ScMgAgGa intermetallic (F4̄3m, No. 216) | r2SCAN meta-GGA | average Bader charge of Sc 1.46 e | average Bader charge of Mg 1.56 e | average Bader charge of Ag -1.48 e | average Bader charge of Ga -1.55 e
NH₄ZrF₅·H₂O (P2₁/c, No. 14) | r2SCAN+rVV10 shifted to the HSE06 gap | refractive index n at 27° from [100] (λ = 589 nm) 1.49 | refractive index at 49° from [001] at a wavelength of 589 nm 1.51 | RI at 589 nm (along b) 1.53
Na2BaCoV2O8 (P-3) | r2SCAN+U | ΔE_hull 0.0 meV atom⁻¹ | theoretical density 4.21 g cm⁻³
Y₃IrAu₂Zn₃ intermetallic (P6̄2m, No. 189) | r2SCAN meta-GGA | small-sphere absorption in water over the 400–700 nm range 22 μm²/μm³ | small-sphere absorption in water over the 700–1350 nm range 5.6 μm²/μm³
K₂LiP (potassium lithium phosphide) (Cmcm, No. 63) | r2SCAN+rVV10 | conduction-band effective mass 0.24 m₀
SnBi intermetallic (Imm2, No. 44) | r2SCAN+rVV10 | real permittivity ε′ at 633 nm -31 | imaginary part of the relative permittivity at 633 nm 15
Cu₃Au₃Al₂ intermetallic (Immm, No. 71) | r2SCAN meta-GGA | L* (CIELAB colour) 86 | CIE 1976 a* coordinate 4 | CIELAB b* 21 | chroma in the CIE L*a*b* colour space 21
Ag₅Ga₃ intermetallic (Immm, No. 71) | r2SCAN meta-GGA | average Bader charge of Ag -0.10 e | average Bader charge of Ga 0.17 e
Li₄Ge₅O₁₂ (P1̄, No. 2) | r2SCAN shifted to the HSE06 gap | refractive index n at 21° from [100] (λ = 589 nm) 1.77 | refractive index n along b* at 589 nm 1.80 | refractive index at 33° from [001] at a wavelength of 589 nm 1.82
Cs₅ClF₄ (C2/m, No. 12) | r2SCAN+rVV10 | cesium 5p occupation number per atom 5.9 | mean energy of the filled cesium 5p states measured from the valence band edge -5.68 eV | chlorine 3p occupation number per atom 5.8 | mean energy of the filled chlorine 3p states measured from the valence band edge -0.23 eV | fluorine 2p occupation number per atom 5.8 | mean energy of the filled fluorine 2p states measured from the valence band edge -0.72 eV
CH4CsN3 (Pnma) | r2SCAN+rVV10 | ⟨V_Bader⟩(Cs) 33.0 Å3 | ⟨V_Bader⟩(C) 4.5 Å3 | ⟨V_Bader⟩(N) 15.9 Å3 | ⟨V_Bader⟩(H) 3.2 Å3
Li₂SrCaI₆ (lithium strontium calcium iodide) (R3, No. 146) | r2SCAN+rVV10 | distance between the nearest lithium and iodine atoms 2.93 Å | distance between the nearest calcium and iodine atoms 3.11 Å | distance between the nearest strontium and iodine atoms 3.23 Å
V2Rh6Ir (C2/m) | r2SCAN meta-GGA | unscreened intraband plasma energy 3.95 eV | smallest eigenvalue of the unscreened plasma frequency tensor 3.71 eV | lowest volume plasmon energy Ep 9.43 eV | LSPR quality factor −ε′/ε″ (λ = 633 nm) 0.44 | solar absorptance of an opaque sample 25 % | luminous transmittance of a 10 nm thick film 7 %
ZrAgGaAl intermetallic (Pmmm, No. 47) | r2SCAN meta-GGA | stiffness coefficient c44 70.9 GPa | stiffness coefficient c55 69.4 GPa | stiffness coefficient c66 77.4 GPa
FrNa₂F₃ (francium sodium fluoride) (I4/mmm, No. 139) | r2SCAN meta-GGA | in-plane (ab) electron effective mass 0.45 m₀ | conduction-band effective mass along c 0.40 m₀
U₂Rb₃Ge₂O₁₁ (P2₁/c, No. 14) | r2SCAN+U shifted to the HSE06 gap | direct absorption onset at α = 1 μm⁻¹ 4.80 eV | calculated absorption edge offset above Eg 1.66 eV | direct absorption onset at α = 10 μm⁻¹ 5.05 eV | α_dir(589 nm) 0.00 per μm | limiting efficiency of a 0.5-micrometre-thick solar cell based on the direct absorption spectrum 0.1 %